Calculated properties

GGA-PBEsol predicts that RuCo5 (Amm2) (-3% biaxial strain in the (100) plane) has a DOS within ~0.2 eV of EF of 1.208 states/eV per atom, a spin polarization near the Fermi level of -8.57 %, a maximum local spin moment of 1.593 Bohr magnetons and a ⟨σ∥⟩ (tension positive) of -19.02 GPa.

r²SCAN gives Bi2SbTe3 (P-3m1) a DOS within ~0.2 eV of EF of 0.607 states/eV per atom.

PET-OMAD-S (machine-learned potential) gives Ca2Mg4AsBi3 (P3m1) an average volume per atom of 27.7 A^3/atom.

MACE-MPA-0 (machine-learned potential) predicts that the nickel manganese antimonide NiMnSb (I-4m2) (remark: not the ground state) has a formation enthalpy of -0.23 eV/atom.

r²SCAN+rVV10 predicts that the Co-Al compound CoAl (P213) (ε_biax = +4.5% in the (111) plane) has a DOS within ~0.2 eV of EF of 0.770 states/eV per atom.

GGA-PBEsol gives Ba-122 (BaFe2As2) (ε_biax = +1% in the (001) plane) an ε⊥ (normal to the (001) plane) of -1.333 %.

PET-MAD-S 1.6 (machine-learned potential) predicts that Hg5S3Se2 (R3m) has a formation enthalpy of -0.23 eV/atom.

GGA-PBEsol gives the hafnium zirconium titanium oxide HfZrTi2O8 (Pm) (ε = +3% along [010], all other strain components zero) (remark: doubtful) a hole eff. mass (directional harmonic avg.) of 2.117 m0.

PET-OMat-S (machine-learned potential) gives the Nb-Co-Ni-Al compound NbCoNiAl (P4mm) (remark: without LO-TO splitting) a highest phonon wavenumber at q = 0 (without LO–TO splitting) of 330 1/cm.

vdW-DF-cx gives the silver lead tin sulfide Ag2PbSnS5 (P3m1) a theoretical energy gap of 0.00 eV.

SevenNet-0 (machine-learned potential) gives Sr2InPO6 (Fm-3m) an incompressibility of 156 GPa.

r²SCAN predicts that MnFePt (I4mm) (remark: doubtful: it includes the strain energy of another functional's geometry) has a formation enthalpy of -0.20 eV/atom.